Calculated properties

Task: estimate the binary-encounter-Bethe (BEB) theory on Hartree-Fock orbitals with an ωB97M-V threshold result for gaseous RhMe2 (name: dimethylrhodium) (remark: not checked against measurements; Hartree-Fock's electronic state may differ from DFT's).
Answer: electron-impact ionization rate coefficient (Maxwellian electrons, kT = 2 eV) 4.5e-16 m³/s, electron-impact ionization rate coefficient (Maxwellian electrons, kT = 3 eV) 3.2e-15 m³/s, electron-impact ionization rate coefficient (Maxwellian electrons, kT = 5 eV) 1.9e-14 m³/s and electron-impact ionization rate coefficient (Maxwellian electrons, kT = 10 eV) 9e-14 m³/s

Q: What does r2SCAN + Kubo-Greenwood on PBEsol geometries give for randomly distributed C interstitials in Co [P6<sub>3</sub>/mmc, #194] (3.1 per 100 lattice sites, begun with parallel moments, atoms at rest, averaged over directions, two spin channels in parallel) (remark: not checked against measurements; spin mixing could raise it; functionals differ widely on it; this functional tends to overestimate metals' moments)?
A: The residual resistivity is 20.3 μΩ cm and the residual resistivity per defect concentration is 6.5 μΩ cm per % of sites.

Task: estimate the PBEsol on rescaled r2SCAN geometries result for interstitial H paired with Mn substituting for Cu in Cu [Fm-3m, #225] (108-site supercell) (remark: not checked against measurements).
Answer: binding energy (of the most stable configuration found, positive if they attract) 0.050 eV

Q: What does scalar-relativistic r2SCAN give for a free pair of neutral argon and molybdenum atoms (lowest electronic state found, the interaction energy over the bare nuclei's repulsion) (remark: not checked against measurements)?
A: The screening function (1.2 Å apart) is 0.00615, the screening function (1.3 Å apart) is 0.00454, the screening function (1.4 Å apart) is 0.00335, the screening function (1.5 Å apart) is 0.00247, the screening function (1.6 Å apart) is 0.00183 and the screening function (1.8 Å apart) is 0.00102.